DFT results

PET-OMat-S (machine-learned potential) gives IrNi$_2$Cu (#47) a frequency of the lowest Γ-point optical mode (negative values denote imaginary frequencies) of 113.5 cm-1. PBEsol gives a neutral In vacancy (site 2 of 3) in In3GaAs2Sb2 (Pm) (32-atom cell) a mean outward relaxation of the nearest neighbours around the defect of -0.535 Å and a maximum host-atom displacement of 0.672 Å. r2SCAN predicts that HfGeSi2O8 (P21) (remark: doubtful) has an orientationally averaged effective hole mass (harmonic average) of 5.402 m₀. In the lab, Si (Fd-3m) shows a surface energy of 1.24 J/m² (single crystal, solid-vapour). PBEsol predicts that a (001) slab of beta-tin Si (#141) (4.6-Å-thick slab) has a surface energy γ of 1.11 J/m^2. PBE predicts that a (001) slab of Ti$_3$CN$_2$ (#71) (4.5-Å-thick slab) has a work function Φ of 3.17 eV. r2SCAN predicts that a neutral lanthanum-site vacancy (VLa) (site 2 of 2) in La$_3$Al$_{11}$ (#12) (simulation box of 28 atoms) has a mean outward relaxation of the nearest neighbours around the defect of -0.042 Å and a maximum host-atom displacement of 0.108 Å. PBE predicts that a (100)-oriented surface of tetragonal indium gallium aluminum nitride InGaAl2N4 (I-4, tetragonal) (6.8 Å film) has an electron affinity (EA) of 4.53 eV. LDA predicts that substitutional tin on the silicon site (SnSi) in MoGeSi (#107) (1 of 9 replaced) has an electronic DOS in a window of about ±0.4 eV centered on the Fermi energy of 0.194 states/eV per atom. PBE gives a (010) slab of GeSiO$_4$ (#14) (4.4-Å-thick slab) an electron affinity (EA) of 5.56 eV. PBEsol gives a sheet of Sn3S2Te4 a ⟨d$_{NN}$⟩ of 2.743 Å, a height difference Δz between the highest and lowest atoms of 3.665 Å, a lattice constant a of 6.733 Å and an average distance between Te and its 3 nearest neighbours of 2.928 Å. MACE-MPA-0+D3(BJ) (machine-learned potential) gives InAlO3 (R3c) (remark: without LO-TO splitting) a highest phonon wavenumber at q = 0 (without LO–TO splitting) of 673 cm-1. PBE predicts that MnFe$_2$ (#164) (remark: doubtful: it includes the strain energy of another functional's geometry) has a ΔE$_f$ of 0.11 eV per atom. PBEsol predicts that substitutional iodine on the sulfur site (IS) (site 2 of 3) in Zn$_5$S$_3$Se$_2$ (#8) (1 of 9 replaced) (remark: doubtful) has a substitution energy of 2.23 eV. SevenNet-l3i5 (machine-learned potential) gives Li$_3$In (#225) a cell volume per atom of 18.3 Å3/atom. PBE gives CuAu-type InGaP$_2$ a cell volume per atom of 23.6 Å3/atom. PBEsol gives a (010) slab of AuAlS$_3$ (#9) (5.6-Å-thick slab) a surface energy γ of 0.28 J/m^2.